HfNbC2 [P63/mmc] by r2SCAN meta-GGA → 1/α at 30.4 nm (TDDFT) 7.2 nm, 1/α at 58.4 nm (TDDFT) 7.3 nm, R(30.4 nm) from TDDFT 2.75 %, R(58.4 nm) from TDDFT 29.4 %
HgZnBe2Te4 [I-4] by HSE06 hybrid DFT → calculated Eg 2.14 eV
CdZnBr4 [I41cd], (100) surface by r2SCAN meta-GGA → ionization potential (IP) 6.86 eV
orthorhombic ordered Sn0.2Si0.8 [Cmcm, #63], temperature: 300 by Boltzmann equation in the hybrid HSE06 → direction-averaged lattice thermal conductivity κ_lat at 300 K from the HSE06 phonon BTE 23.77 W/(m·K), mode-averaged phonon linewidth normalized by frequency at 300 K with the HSE06 hybrid functional 0.4 %, relative coherence contribution to the lattice thermal conductivity at 300 K (BTE, HSE06) 0.54 %
tetragonal BeMgO2(103) surface [I-42d, #122] by r2SCAN+rVV10 → γ_surf 1.80 J m⁻²
CsAgSe [Cmcm] by a learned potential, quasi-harmonic to first order, on a structure that the potential relaxed and DFT didn't → direction-averaged linear CTE at 300 K (MLIP) 25.8 10⁻⁶/K, thermodynamic Grüneisen parameter at 300 K computed with a machine-learned interatomic potential 1.11, αV KT (300 K, ML potential) 1.29 MPa/K, MLIP-predicted coefficient of thermal expansion αa at 300 K 36.0 10⁻⁶/K, coefficient of thermal expansion in the b direction at 300 K calculated with a machine learning interatomic potential 6.0 10⁻⁶/K, coefficient of linear thermal expansion parallel to c at 300 K (machine learning force field) 35.6 10⁻⁶/K
rhombohedral tetraarsenic trisulfide [R3m, #160] by HSE06 hybrid DFT → calculated Eg 2.62 eV
elpasolite BiCs2F6Na by r2SCAN meta-GGA → compression modulus 37 GPa
hexagonal silver cobalt oxide [P63/mmc, #194] by a photodiode's simulation (drift-diffusion, with HSE06's gap and AMSET on r2SCAN+U's bands) (remark: for evenly absorbed light, since the calculation absorbs none) → photodiode cut-off frequency 3.53 GHz, saturation photocurrent per unit area 1046.1 A/cm²
rhombohedral As3Ge4 [R-3m, #166] by optB86b-vdW → formation energy from the elements 0.07 eV/atom
tetragonal As24B22BeGe [P-42m, #111] by HSE06 hybrid DFT → calculated Eg 1.18 eV
BeAl2Se4 [Pmn21] by HSE06 hybrid DFT → calculated Eg 3.46 eV